At the LAK on r2SCAN geometries level, an O atom (bonded to 1 In, 1 Ga and 1 Zn; 3.11 Å from the defect) at an O vacancy holding two H (charge 0; as two H on metals; the missing O was bonded to 2 In, 1 Ga and 1 Zn; nearest metals In at 1.6 Å, Ga at 1.8 Å, Zn at 2.7 Å, In at 3.3 Å and Ga at 3.8 Å) in amorphous In-Ga-Zn oxide (In:Ga:Zn = 1:3:2) (remark: such values missed their lab check; a learned potential made the glass; the structure isn't a minimum in HSE06; includes a lasting rearrangement of the glass) shows an oxygen-17 quadrupolar coupling C_Q of 4.49 MHz.
According to RPBE//r2SCAN+rVV10, the reaction C4H12NSi* + H2 → C4H13NSi + H* at a full inhibitor layer of bis(dimethylamino)dimethylsilane (bound by SiMe2(NMe2)2 → SiC4H12N* + C2H6N*; 1.1 per nm²) on bare TiN(100) surface (1.78 nm² cell) (remark: r2SCAN+rVV10 missed its lab check on layers' densities and losses; its electronic state is in doubt; other bonds change too) has a reaction barrier from the adsorbed state of 1.66 eV, a transition-state level, with the zero of energy at the separated reactants of 2.00 eV, a final-state energy with products adsorbed, relative to reactants at infinite separation of 0.78 eV and a desorption energy E_des of the gas-phase product of -0.86 eV.
At the r2SCAN meta-GGA level, Si on Al's site next to a vacancy of Al in α-Al2O3 in R-3c (in its lowest form at each charge) (remark: the supercell may bias an open shell's anisotropy; not checked against measurements) shows a slope of the defect formation energy versus biaxial strain in the (001) plane (tensile positive) for charge state 0 of 115 meV/%, a strain derivative of the defect formation energy for uniaxial stress along [100] (tensile strain positive), charge state 0, minimum over defect orientations of 41 meV/% and a strain derivative of the defect formation energy for uniaxial stress along [100] (tensile strain positive), charge state 0, maximum over defect orientations of 41 meV/%.
According to DD-r2SCAN, a pair made of Mg on the Si site and a N vacancy in β-Si3N4 (on the N site with 3 Si neighbours at a mean 1.73 Å, net spin 0 μB at charge -1 and 1 μB at charge -2) has a configuration coordinate displacement ΔQ for the -1/-2 transition of 2.18 amu^½ Å and a maximum displacement of any atom between the q = -1 and q = -2 geometries of 0.24 angstrom.
At the ωB97M-V//PBE0-D3(BJ) level, the gas-phase reaction V(NiPr2)4 → VH(NiPr2)3 + iPrN=CMe2 (remark: not checked against measurements) shows a heat of reaction at 298 K (ΔH, negative if exothermic) of 96.1 kJ mol⁻¹, a Gibbs free energy change of the reaction at 298 K and 1 bar of 23 kJ mol⁻¹, a Gibbs free energy change of the reaction at 500 K and 1 bar of -25 kJ mol⁻¹ and a Gibbs free energy change of the reaction at 700 K and 1 bar of -73 kJ mol⁻¹.
At the RPBE level, the Al-terminated θ-CuAl2(110) / 4 atomic planes of hcp Ru(0001) / Al-terminated θ-CuAl2(110) junction (listed from the bottom up, matched at 1:3:1 surface cells, strained by up to 3.1%, close-packed rows parallel) (remark: the same calculation in r2SCAN missed its lab check; an idealized interface) shows an adhesion energy Wad between the Ru film and the top CuAl2 of 2.92 J/m².
According to optB88-vdW//rev-vdW-DF2, CI adsorbed on Ru(0001) (remark: the same calculation in rev-vdW-DF2 missed its lab check) has a formation energy referenced to gas-phase CH4, HI and H2 of 0.43 eV.
At the RPBE//rev-vdW-DF2 level, CHNH2* → CNH2* + H* on the Al-terminated Al3Ta(110) surface (remark: the top lies below the separated reactants or products) shows an Ea from the adsorbed reactant of 0.78 eV.
At the DD-r2SCAN level, a pair made of Zn on the Al site and a N vacancy in AlN (in its lowest form at each charge) (remark: not checked against measurements) shows a charge-state transition level (+/0) referenced to the VBM of 1.97 eV, a shift per unit pressure of the (+1/0) defect level measured from the valence band edge, ET − EV of -28 meV/GPa and a d[EC − ε(+1/0)]/dP of 72 meV/GPa.
At the scalar-relativistic Hartree-Fock level, an isolated pair of neutral Ar and Mn atoms (lowest electronic state found, head-on collision, by centre-of-mass energy) (remark: not checked against measurements) shows a r_min(E = 1 eV) of 2.506 angstrom, a r_min(E = 3 eV) of 2.017 angstrom, a r_min(E = 10 eV) of 1.618 angstrom, a r_min(E = 30 eV) of 1.286 angstrom, a r_min(E = 100 eV) of 0.943 angstrom and a r_min(E = 300 eV) of 0.704 angstrom.
According to HSE06 on r2SCAN geometries, an O atom (bonded to 1 In, 2 Ga and 1 Zn; 3.30 Å from the defect) at an O vacancy holding one H (charge -1; as H on metal; the missing O was bonded to 2 In and 2 Zn; nearest metals In at 1.5 Å, In at 2.1 Å, Zn at 2.5 Å, Zn at 2.6 Å and Ga at 3.9 Å) in low-density a-InGaZnO4 (ρ = 5.24 g/cm³) (remark: such values missed their lab check; a learned potential made the glass; metals trap two of the electrons, and in HSE06 such forms are almost never as stable as charge +1) has an oxygen-17 quadrupolar coupling C_Q of 1.33 MHz.
At the GGA-PBEsol level, wurtzite GaN with compensating vacancies on 2.08% of the cation sites and compensating vacancies on 2.08% of the N sites (stress-free, Ga47N47 cell) (remark: the gap is narrow, which makes responses unsure) shows a static dielectric constant perpendicular to c at fixed strain of 10.56 and a static dielectric tensor component ε33 at fixed strain of 11.73.
At the RPBE//rev-vdW-DF2 level, the reaction Co(acac)* → Co* + acac* on Al/Co-terminated CoAl(110) (acac: acetylacetonate) (remark: the program warned about an electronic state; may include the slab's own magnetism; DFT didn't follow the whole path) shows an Ea from the adsorbed reactant of 0.73 eV.
At the RPBE on rescaled PBEsol geometries level, a free-standing 1.4 nm thick (111) film of Co in Fm-3m (7 atomic layers) (remark: this method missed its lab check on elements' work functions) shows a Φ of 4.82 eV.
According to r2SCAN-D4//ωB97X-D3(BJ), the gas-phase dissociative electron attachment e⁻ + GaFI2 → GaFI⁻ + I (remark: not checked against measurements) has a thermochemical reaction threshold ΔE(0 K) of -0.14 eV.
According to r2SCAN-D4//ωB97X-D3(BJ), gaseous C2F5Br (name: bromopentafluoroethane) (remark: not checked against measurements) has an adiabatic electron affinity of 1.21 eV and a vertical photodetachment energy of the anion of 2.98 eV.
At the PBE0-D3(BJ)//ωB97X-D3(BJ) level, the gas-phase dissociative electron attachment e⁻ + Si(NsBu2) → Si + NsBu2⁻ (remark: not checked against measurements) shows a thermochemical reaction threshold ΔE(0 K) of 3.04 eV.
At the scalar-relativistic r2SCAN level, a system of two uncharged Nb atoms in free space (lowest electronic state found, head-on collision, by centre-of-mass energy) (remark: not checked against measurements) shows a r_min(E = 1000 eV) of 0.661 angstrom and a r_min(E = 3000 eV) of 0.4704 angstrom.
At the DD-PBE0 + transition-state theory with r2SCAN prefactors level, V_O in a-In-Ga-O (In:Ga = 1:1) (180-atom sample no. 5) (remark: a learned potential made the glass; not checked against measurements) shows a common logarithm of the defect's effective diffusion coefficient in cm² s⁻¹, 100 °C, EF = EC, trapping at charge 0 included of -19.4, a common logarithm of the defect's effective diffusion coefficient in cm² s⁻¹, 200 °C, EF = EC, trapping at charge 0 included of -15.7, a common logarithm of the defect's effective diffusion coefficient in cm² s⁻¹, 300 °C, EF = EC, trapping at charge 0 included of -13.3 and a common logarithm of the defect's effective diffusion coefficient in cm² s⁻¹, 400 °C, EF = EC, trapping at charge 0 included of -11.6.
According to harmonic transition-state theory on r2SCAN+rVV10//rev-vdW-DF2, the reaction CH3C(O)CCCH2* → CH3CCCCH2* + O* on Ru/Si-terminated CsCl-type RuSi(110) (remark: the same calculation in rev-vdW-DF2 missed its lab check on barriers) has a lg(k_fwd/s⁻¹) at 200 °C of 1.2, a lg(k_fwd/s⁻¹) at 300 °C of 3.3, a lg(k_fwd/s⁻¹) at 400 °C of 4.8 and a log10(k_rev/s⁻¹) at 300 °C, per site at unit coverages of 6.6.
At the r2SCAN+rVV10 level, the reaction GeCl4 → GeCl3* + Cl* (opening one of the surface's Si-O bonds) on amorphous SiO2 after drying, with exposed, strained Si and a free OH coverage of 1.4 per nm² (1.45 nm² cell) (remark: one patch of a glass that a learned potential made; the slab has a lower form) shows a dTS(Ge–O) of the bond formed in the reaction of 2.25 angstrom, a dTS(Cl–Si) of the bond formed in the reaction of 2.30 angstrom, a Ge–Cl separation at the saddle point for the bond that breaks of 2.25 angstrom, an O–Si separation at the saddle point for the bond that breaks of 1.84 angstrom and a minimum possible magnitude of the transition state's imaginary frequency of 68 cm⁻¹.
According to ωB97M-V//r2SCAN+rVV10, the reaction O-H* + Hf(NMe2)4 → O-Hf(NMe2)3* + HNMe2 (Hf(NMe2)4 = tetrakis(dimethylamido)hafnium) at a full inhibitor layer of (diethylamino)trimethylsilane (bound by SiMe3(NEt2) + H* → SiC3H9* + C4H11N; 2.5 per nm²), less one molecule per cell, on amorphous HfO2 with 6.7×10¹⁴ OH/cm² (1.19 nm² cell) (remark: not checked against measurements; includes a rearrangement of the surface; one patch of a glass that a learned potential made) has a reaction energy from the separated reactants to the separated products of -1.67 eV.
According to GGA-PBEsol, interstitial F in a stack of amorphous SiO2 between Ru(0001) electrodes with 1.1 more O per nm² (3.5 Å inside the electrode from interface 2, 10.5×10¹³ per cm²) (remark: one site in one model; only its sign was checked against measurements) has an electron injection barrier shift (positive = EWF increase) of -0.03 eV.
According to RPBE-D3//r2SCAN+rVV10, 3-hexyne adsorbed on Si(100)-(2×1), with one OH and one H on each dimer, and every OH on the same side of the row (coverage 0.85 per nm², reacted: 2 of its C on 1 Si, inserted into a surface bond, and in the surface 1 Si-Si bond opened) (remark: not checked against measurements; other products may be lower) has a ΔE_ads, reactive, from the gas phase (exothermic < 0) of -1.62 eV.